Computed values

When a carbon interstitial defect in Ge (at the measured lattice, charge +1, spin 1/2, about C2v symmetry, nucleus: Ge with 4 Ge at 2.43 to 2.45 Å, 3.44 Å from the atom with the most spin, mean of 4 alike) is calculated with hybrid DFT (HSE06) (remark: the isotropic part lacks core polarization), the ⁷³Ge Fermi contact hyperfine interaction is -11.9 MHz and the b(⁷³Ge) (hyperfine tensor with A∥ = a + 2b) is -1.67 MHz. We ran DFT (r2SCAN) on an In atom (neighbours O at 2.12, 2.18, 2.19, 2.22, 2.29 and 2.54 Å; nearest metal Zn at 3.01 Å; 6.35 Å from the defect) at an O vacancy holding one H (charge 0; as H on metal; the missing O was bonded to 1 Ga and 2 Zn; nearest metals Zn at 1.6 Å, Zn at 2.0 Å, Ga at 2.3 Å, In at 3.1 Å and Ga at 3.4 Å) in amorphous In-Ga-Zn oxide (In:Ga:Zn = 5:1:3) (remark: not checked against measurements; a learned potential made the glass; it may ionize in a larger cell; this method's Ga and In couplings were 30 to 70% too small in two measured radicals; the isotropic part lacks core polarization; this form is never the stable one in HSE06) and found that its isotropic hyperfine interaction with the indium-115 nucleus is 102 MHz, its smallest-magnitude principal value of the ¹¹⁵In hyperfine tensor is 100 MHz, its second-strongest principal hyperfine coupling to the indium-115 nucleus is 100 MHz and its principal value of A(¹¹⁵In) with the largest magnitude is 106 MHz. We ran PBEsol + harmonic transition-state theory on rescaled r²SCAN geometries and vibrations on migration of the bromine interstitial in VSi2 (P6222) (Br on the Si site with that atom kicked out in the ground state, along the fastest diffusion direction, in the (001) plane) (remark: not checked against measurements; the lowest interstitial has a host atom off its site, which may take a high barrier to reach; in the undisturbed crystal it would dissolve less, bind to vacancies much more strongly and perhaps move faster; the small cell strains the saddle, raising its energy; most of the impurity would be trapped at vacancies, so a measured diffusivity would be lower) and found that its common logarithm of the diffusion constant in m² s⁻¹ at 100 °C is -28.4, its common logarithm of the diffusion constant in m² s⁻¹ at 400 °C is -19.3, its common logarithm of the diffusion constant in m² s⁻¹ at 800 °C is -15.0, its Arrhenius activation energy Ea of diffusion at 400 °C is 1.52 eV and its log10 D0 (D0 in m²/s, T = 400 °C) is -7.8. When an O atom (bonded to 3 In and 1 Zn; 3.12 Å from the defect) at an O vacancy (charge 0; the missing O was bonded to 2 In and 2 Zn; nearest metals In at 1.7 Å, In at 2.0 Å, Zn at 2.1 Å, Zn at 2.5 Å and In at 3.6 Å) in amorphous In-Zn oxide (In:Zn = 1:1) is calculated with LAK on r²SCAN geometries (remark: such values missed their lab check; a learned potential made the glass; the sign means little, as η is near 1), the ¹⁷O NMR quadrupolar coupling parameter C_Q is 1.38 MHz. We ran HSE06 on r²SCAN geometries on Cu_In at the P core of the 30° Shockley partial dislocation in InP (F-43m) (Burgers vector 1/6⟨112⟩, line along ⟨110⟩, glide plane (111), core structure: glide set, with its core atoms paired along the line, one defect per 16.7 Å of line) (remark: not checked against measurements; includes the potential of a charged line, which depends on the cell) and found that its Fermi level above the bulk VBM at which the defect at the core changes between charge states -1 and -2 is 0.87 eV. When the band of the bend of OH bonded to Hf (mixed with the torsion of OH bonded to Si; the higher in wavenumber of 2 such; one mode per cell) at the reacting site after the step O-Hf(C5H5)(OH)2* + H2O → O-Hf(OH)3* + CpH (earlier: HfCp(NMe2)3 binds at O-H and loses NMe2 as HNMe2, then H2O replaces the grafted group's NMe2 with OH, releasing HNMe2 (twice)) on OH-terminated α-cristobalite SiO2(101) with 4.9 single Si-OH groups per nm² (lateral cell size 1.6 nm²) is calculated with r²SCAN+rVV10 (remark: the product may have lower forms; less sure, as it couples to atoms that were held), the proportion of the band due to the named motion is 55 %. When the aqueous conversion of [Ce(C6H4O2)2(OH)(H2O)]²⁻ (roughly trigonal prismatic, doublet, ligand bound by 4 phenolic O) to [Ce(C6H4O2)2(OH)]²⁻ (square pyramidal, doublet, ligand bound by 4 phenolic O) (balanced by liquid water; ligand, in any protonation state: catecholate) is calculated with r²SCAN-D4/SMD//B3LYP-D4 with no outer waters (remark: not checked against measurements; Ce's f orbital was held fixed, which can move it by several kJ/mol), the standard free energy change ΔG° at 25 °C is 4.4 kJ/mol. When vacant O site near the boundary between non-crystalline La2O3 and non-crystalline SiO2 (5.9 Å into the amorphous SiO2 from interface 1, total charge 0, reaction: Si-Si + H2O → Si-OH + H-Si) is calculated with DFT (r2SCAN) (remark: one path at one site in one model; not checked against measurements), the forward reaction barrier is 1.12 eV, the reverse barrier is 2.37 eV and the energy difference between final and initial states, E_f − Ei is -1.24 eV. We ran ωB97M-V/C-PCM//B3LYP-D4 on the aqueous cleavage of the Ge-Si bond of Ge(OH)3-SiH3 (a cluster model of SiGe) by OH⁻ with N(CH3)4⁺ (3 further explicit waters, etchant at 1 mol/L, its parts already together, associative path) (remark: this method missed its lab check) and found that its Gibbs energy change ΔG for forming the prereaction complex from the separated reactants at 25 °C is -16.7 kJ/mol, its Gibbs free energy change at 25 °C from the separated reactants to transition state 1 (Ge-O bond-forming step) is 6.6 kJ/mol, its ΔG(INT1, adduct) at 25 °C relative to separated reactants is -8.7 kJ/mol, its ΔG_TS2 relative to the free reactants (Ge-Si breaking, T = 25 °C) is 57.4 kJ/mol, its Gibbs free energy change at 25 °C from the separated reactants to the second intermediate, with the bond broken and a new group bonded to the central atom is 55.7 kJ/mol and its TS3 free energy referenced to the free reactants (H transfer, 25 °C) is 64.2 kJ/mol. We ran rev-vdW-DF2 on an ordered monolayer of the alcohol C8H18O (R-OH → RO* + H*, R = octyl, H* on a surface anion) on adsorbate-free rutile-type TiO2(110) (coverage 5.23 molecules nm⁻², 2 per surface cell) (remark: this kind of calculation missed its lab check; sensitive to the slab's thickness; such tilts were far too large; protons moved, so the layer isn't quite the equation's product) and found that its mean chain tilt from the substrate normal is 12 degrees. When an O atom (bonded to 3 Hf at 2.08 to 2.21 Å; 3.9 Å from the defect's centre; 2.8 Å into the amorphous HfO2 from the interface) at an O vacancy (charge 0; 1.5 Å into the amorphous HfO2 from the interface) in a stack of amorphous HfO2 on monolayer WSe2 is calculated with HSE06 ΔSCF on HSE06+D3(BJ) geometries (remark: atoms' shifts narrowly missed their lab check; one small model of the interface), the O 1s core-level shift with respect to the mean binding energy in the interior of a-HfO2 without the defect is -0.70 eV. When the reaction Ru(Me-amd)2(CO)2* → Ru(Me-amd)(CO)2* + Me-amd* on Ru(10-15) precovered with 5.9 CO per nm² (1.69 nm² cell, Me-amd: N,N'-dimethylacetamidinate) is calculated with harmonic transition-state theory on RPBE//rev-vdW-DF2 (remark: may be too fast, as any rise to the separated fragments isn't counted; the reactant is unbound in this method, so this means little), the lg(k_fwd/s⁻¹) at 200 °C is 12.4, the lg(k_fwd/s⁻¹) at 300 °C is 12.6 and the lg(k_fwd/s⁻¹) at 400 °C is 12.7. When a hydrogen interstitial defect neighboring a silicon substitutional on aluminum in theta-Al2O3 (charge +1, spin 1/2, on the Al site with 4 O at a mean 1.77 Å, about C1 symmetry, nucleus: Al with 6 O at 1.86 to 1.99 Å, 4.0 Å from the atom with the most spin) is calculated with hybrid DFT (HSE06) (remark: this charge is never the stable one; the isotropic part lacks core polarization), the ²⁷Al Fermi contact coupling A_iso is 19.1 MHz and the ²⁷Al anisotropic hyperfine constant b (A∥ = a + 2b) is 1.58 MHz. When substitutional sulfur neighboring substitutional bismuth in Si (M_tot = 0 μ_B at q = +1, M_tot = 1 μ_B at q = 0) is calculated with hybrid DFT (HSE06) (remark: it has rearranged away from the named sites; such values missed their lab check), the E_rel (q = +1, from the q = 0 geometry) is 0.04 eV, the Huang–Rhys S of the final charge state +1 after a vertical transition at the geometry of charge state 0 is 1.2, the effective phonon energy ħΩ in charge state +1, along the +1/0 configuration coordinate is 30 meV, the E_rel (q = 0, from the q = +1 geometry) is 0.03 eV, the Huang–Rhys S of the final charge state 0 after a vertical transition at the geometry of charge state +1 is 1.1 and the effective phonon energy ħΩ in charge state 0, along the +1/0 configuration coordinate is 29 meV. When an O atom (neighbours Ga at 1.84 Å (which has 4 O), Ga at 1.93 Å (5 O), Zn at 1.97 Å (4 O)) in amorphous Ga-Zn-O with Ga:Zn = 5:1 (pristine structure from quench run 4, 1 eV line broadening, absolute energy scale set by the measured peak of ZnO) is calculated with r²SCAN with a full core hole (remark: such values missed their lab check; a learned potential made the glass), the 5th peak energy in O K-XANES (of 5 peaks) is 545.2 eV. We ran optB88-vdW//rev-vdW-DF2 on SiCl3N(C(CH3)(NCH(CH3)2))(CH(CH3)2)* → SiCl2N(C(CH3)(NCH(CH3)2))(CH(CH3)2)* + Cl* on Ni/Si-terminated NiSi(010) (axes b < a < c) (remark: the same calculation in rev-vdW-DF2 missed its lab check; a lower, chelated state may have been missed) and found that its forward barrier Ea,fwd, referenced to the adsorbed reactant is 0.59 eV. We ran r²SCAN-D4/SMD//B3LYP-D4 with no outer waters and a literature proton hydration energy on the aqueous equilibrium [Ba(C4H4O6)(H2O)6] ⇌ [Ba(C4H4O6)(OH)(H2O)5]⁻ + H⁺ (ligand, in any protonation state: L-tartrate) (remark: the same calculation in ωB97M-V/SMD missed its lab check; the method's mean absolute error on like measurements is 4.0 log units) and found that its pK_a at 25 °C is 16.0. When the PH(NiPr2) + H⁻ channel of DEA to gaseous PH2(NiPr2) is calculated with CCSD(T)//ωB97X-D3(BJ) (remark: not checked against measurements), the thermochemical threshold Eth(0 K) is 2.35 eV. We ran hybrid DFT (HSE06) on a carbon interstitial defect in antimonselite (Sb2Se3) (remark: a lower state may be missing; this method missed its lab check) and found that its max. stable charge state q is 4 e and its lower limit of the stable charge states is -2 e. When Be-substituted InAlP2 (P-4m2, 6.25% of Al atoms replaced, dopant density 6.8×10²⁰ cm⁻³) (periodically doped ordered alloy, neutral impurities, r2SCAN cell parameters from before doping, excluding SOC) is calculated with DFT (r2SCAN) (remark: the same calculation in HSE06 missed its lab check), the theoretical dopant-induced band-gap change ΔEg between host-derived band edges is -0.010 eV. We ran r²SCAN + T-matrix and Boltzmann transport on Si on N's site in wurtzite AlN (P63mc) (charge +1, 2 unpaired electrons, no free-carrier scattering, averaged over directions) (remark: this method missed its lab check on dopants that give free carriers; the defect's scattering is probably a little low; leaves out scattering by the defect's spin or reorientation) and found that its concentration of defects at which the phonon thermal conductivity at room temperature falls by 10% is 1.5e+18 cm^-3 and its concentration of defects at which the phonon thermal conductivity at room temperature falls by 50% is 2.5e+19 cm^-3. We ran hybrid DFT (HSE06) on C on O's site with added H near the interface of amorphous Al2O3 on β-Ga2O3(-201) (0.8 Å into β-Ga2O3 from interface 1) (remark: one site in one model; the passivant doesn't stay bonded at the defect; this method missed its lab check) and found that its isotropic C-13 hyperfine coupling of the atom with the largest spin density, charge state +2 is 58.8 MHz. When an argon interstitial defect in B-Nb2O5 (C2/c) is calculated with DD-RSH-CAM (remark: the guest may have taken a host atom's site), the nearest-neighbour Ar–O distance, charge state +3 is 2.59 Å. We ran HISS on a near-interface Ga dangling bond (three N neighbours) with an extra Cl, SiO2 on GaN(1-100) (0.6 angstroms inside the GaN from interface 1) (remark: one site in one model; the site was built around H, so may be tight; a lower structure may be missing; not checked against measurements) and found that its Eb(Cl) at constant q = +1 (vs. free Cl atom, Eb > 0 means bound) is 0.22 eV, its Eb(Cl) at constant q = 0 (vs. free Cl atom, Eb > 0 means bound) is 3.06 eV, its binding energy relative to an isolated Cl atom with the Fermi level at midgap of GaN (positive = bound) is 1.81 eV and its Eb vs. free Cl atom (EF = Ec of GaN, > 0 if bound) is 3.06 eV.